- C<sub>18</sub>H<sub>10</sub>F<sub>6</sub> (P-1), at 2 GPa: HSE06+D3 distance from fluorine to the furthest atom in its first coordination sphere 1.347 Å, volumetric change -11.28 %